Task: estimate the HSE06 on r²SCAN geometries result for a Zn atom (neighbours O at 1.93, 1.95 and 1.96 Å; nearest metal Zn at 2.86 Å; 1.76 Å from the defect) at an O vacancy (charge +1; the missing O was bonded to 2 Ga and 2 Zn; nearest metals Zn at 1.8 Å, Zn at 1.8 Å, Ga at 2.1 Å, Ga at 2.4 Å and Ga at 3.5 Å) in gallium zinc oxide (amorphous, 2 Ga per 1 Zn) (remark: not checked against measurements; a learned potential made the glass; the isotropic part lacks core polarization; this form is never the stable one in HSE06).
Answer: a_iso(⁶⁷Zn) 105 MHz, principal ⁶⁷Zn HFCC (smallest in magnitude) 98.0 MHz, intermediate-magnitude principal value of the ⁶⁷Zn hyperfine tensor 100 MHz and principal value of A(⁶⁷Zn) with the largest magnitude 118 MHz